DFT results

Q: What does r2SCAN give for 7 atomic layers of Ta-terminated rocksalt TaN(111) between CsCl-type IrAl(110) leads (listed from the bottom up, matched at 8:12:8 surface cells, strained by up to 3.2%, each crystal's close-packed rows turned from the last one's by 7° then 7°) (remark: an idealized interface; a layer is distorted or partly rebuilt)?
A: The interfacial separation between TaN and the overlying IrAl is 2.36 Å, the minimum N–Al separation across the TaN/upper IrAl interface is 3.61 Å, the minimum N–Ir separation across the TaN/upper IrAl interface is 3.67 Å, the minimum Ta–Al separation across the TaN/upper IrAl interface is 2.59 Å and the minimum Ta–Ir separation across the TaN/upper IrAl interface is 2.64 Å.

Task: estimate the HSE06 result for Sb on In's site in bixbyite In2O3 (Ia-3) (in its lowest form at each charge) (remark: not checked against measurements).
Answer: lowest eigenvalue of the elastic dipole tensor in charge state +2, with the Fermi level at the VBM (positive for lattice expansion) -3.0 eV, middle eigenvalue of the elastic dipole tensor, charge state +2, EF at the valence band maximum (positive for lattice expansion) -3.0 eV and largest principal value of the elastic dipole tensor in charge state +2 with the Fermi level at the VBM (positive for lattice expansion) 2.1 eV

Q: What does transition-state theory on r2SCAN+rVV10 give for the reaction O-H* + Ru(tmm)(CO)3 → O-Ru(CO)3(tmm·H)* (Ru(tmm)(CO)3 = tricarbonyl(trimethylenemethane)ruthenium) at a full inhibitor layer of acetic acid (bound by AcOH + OH* → C2H3O2* + H2O; 3.4 per nm²), less one molecule per cell, on amorphous WO₃ slab with a surface OH density of 4.1 per nm², modeling the native oxide on tungsten (1.46 nm² cell, gas at 10 Pa) (remark: not checked against measurements; from a constrained structure, not a true saddle; one patch of a glass that a learned potential made; with estimated vibrations)?
A: The Arrhenius activation energy of the reaction from the adsorbed state at 250 °C is 0.89 eV, the log10 A (s⁻¹), reaction from the adsorbed state, 250 °C is 13.0, the log10 of the first-order rate constant for reaction of the adsorbed species, in s⁻¹, at 250 °C is 4.4, the log10 of the backward rate constant (s⁻¹) at 250 °C is 4.7 and the log₁₀ of the forward reaction rate per surface site (s⁻¹) at 250 °C, back reaction ignored is -2.5.

Task: estimate the r2SCAN result for amorphous Al₂O₃ with one added Bi atom (charge -1, mean over cells' lowest sites) (remark: a learned potential made the glass).
Answer: Bader partial charge of bismuth -0.59 e and total spin moment of the cell 0 μB

Task: estimate the HSE06-D3(BJ)//r2SCAN+rVV10 result for the reaction [C5H7O2]* + HfCl4 → Cl* + [C5H7O2]HfCl3* at a full inhibitor layer of acetylacetone (enol) (bound by Hacac + OH* → C5H7O2* + H2O; 3.1 per nm²) on amorphous Ta₂O₅ surface with an OH density of 4.7 nm⁻² (1.27 nm² cell) (remark: not checked against measurements; from a constrained structure, not a true saddle; one patch of a glass that a learned potential made; the slab has a lower form; the top may be a constrained point on the way into the layer).
Answer: transition-state energy relative to the separated reactants -0.71 eV

Q: What does r2SCAN give for Li₂RhGa (F-43m) (remark: not checked against measurements)?
A: The electron-phonon coupling constant λ is 0.314, the electron–phonon transport coupling parameter is 0.333 and the logarithmic average phonon frequency ω_log is 16.7 meV.

Task: estimate the transition-state theory on r2SCAN+rVV10 result for tetrakis(dimethylamido)hafnium adsorbed on a full inhibitor layer of bis(dimethylamino)dimethylsilane (bound by SiMe2(NMe2)2 + H* → SiC4H12N* + C2H7N; 1.4 per nm²), less one molecule per cell, on model native oxide of Cu: Cu₂O(100), bridging OH coverage 5.6 per nm² (1.43 nm² cell) (remark: not checked against measurements; with estimated vibrations).
Answer: Arrhenius Ea for molecular desorption at 250 °C 1.44 eV, log10 of the prefactor of molecular desorption in s⁻¹ at 250 °C 22.3, log10 of the molecular desorption rate constant in s⁻¹ at 150 °C 5.1, log10 of the molecular desorption rate constant in s⁻¹ at 250 °C 8.4 and log10 of the molecular desorption rate constant in s⁻¹ at 350 °C 10.6

Task: estimate the ωB97M-V with measured sublimation enthalpies result for the reaction Ru(acac)2(CO)2(g) + 3/2 CH3OH(g) → Ru(s) + Hacac(g) + 3 CH3CHO(g) + 5/2 CO(g) (Hacac: acetylacetone (enol), acac: acetylacetonate) (remark: this method missed its lab check).
Answer: ΔH_rxn(298 K) 2.09 eV

Q: What does PBEsol on r2SCAN geometries give for a Fe-for-Ni substitution in NiAl (Pm-3m) (remark: not checked against measurements)?
A: The heat of solution of iron (references: bulk Fe and bulk Ni) is 0.65 eV.

Q: What does LAK ΔSCF on r2SCAN geometries give for an O atom (neighbours Ga at 1.94 Å (which has 5 O), Zn at 2.01 Å (4 O), In at 2.06 Å (4 O); 2.79 Å from the defect) at an O vacancy (charge 0; the missing O was bonded to 1 Ga and 2 Zn; nearest metals Ga at 1.4 Å, Zn at 1.8 Å, Zn at 1.9 Å, Ga at 2.9 Å and Ga at 3.0 Å) in amorphous InGaZnO4 (cooled at 3 K/ps) (remark: not checked against measurements; a learned potential made the glass)?
A: The O 1s binding energy relative to the average for oxygen in the defect-free film is -0.81 eV.

Task: estimate the PBE0-D3(BJ)/SMD//B3LYP-D4 result for aqueous Ge-O scission with F⁻ as the etching species (Ge(OH)₃-OGeH₃ cluster for GeO₂) (3 further explicit waters, etchant at 1 mol/L, associative path) (remark: this method missed its lab check; the change with temperature is unreliable).
Answer: decadic logarithm of the Eyring–Polanyi rate per bond in s⁻¹ at 80 °C with etchant at 1 mol dm⁻³ 0.4

Task: estimate the B2GP-PLYP-D3(BJ)//ωB97X-D3(BJ) result for the F-loss channel forming GaF(OH)⁻ in DEA to gaseous GaF₂(OH) (remark: not checked against measurements).
Answer: 0 K thermochemical threshold energy 2.80 eV

Q: What does PBE0-D3(BJ)//ωB97X-D3(BJ) give for gaseous GeCl3(dmp) (name: trichloro(3-dimethylaminopropyl)germane) (remark: not checked against measurements)?
A: The IP_vert is 8.74 eV, the IP_ad is 7.65 eV, the AEA is 1.29 eV and the vertical detachment energy (VDE) of the anion is 2.82 eV.

Q: What does PBEsol give for the band of the O-H stretch of hydrogen-bonded OH bonded to two Hf (3 modes per cell) at the reacting site before the step O-H* + HfI4 → O-HfI3* + HI on hydroxylated monoclinic HfO₂(-111) with terminal and bridging OH densities of 2.3 and 2.3 nm⁻² respectively (1.3 nm² cell) (remark: not checked against measurements; rough, from few k-points)?
A: The IR intensity per cell summed over both in-plane directions is 7500 km/mol.

Q: What does r2SCAN+rVV10 give for a (001) superlattice of perovskite SrTiO3 and SrSnO3 (1 and 1 cation planes in turn, stress-free, space group P1) (remark: not checked against measurements; its symmetry isn't settled)?
A: The effective coordination number of Ti is 5.8, the max. Ti displacement from ideal site is 0.08 Å, the average Sn bond length is 2.041 Å, the d_min of Sn bonds is 2.028 Å, the effective coordination number of Sn is 6 and the max. Sn displacement from ideal site is 0.02 Å.

Q: What does PBEsol on HSE06 geometries give for an O vacancy (charge 0; 0.3 Å into the amorphous Al2O3 from the interface; nearest its centre are Al at 1.6 Å, Zr at 1.9 Å and Zr at 2.1 Å) in a stack of all-amorphous ZrO₂-on-Al₂O₃ stack (remark: atoms' shifts narrowly missed their lab check; one small model of the interface)?
A: The defect-induced initial-state O 1s core-level shift for one atom 3.4 Å from the defect center is -0.08 eV, the defect-induced initial-state O 1s core-level shift for one atom 3.5 Å from the defect center is -0.05 eV, the defect-induced initial-state Zr 3d core-level shift for one atom 3.6 Å from the defect center is -0.02 eV and the defect-induced initial-state Al 2p core-level shift for one atom 3.6 Å from the defect center is 0.09 eV.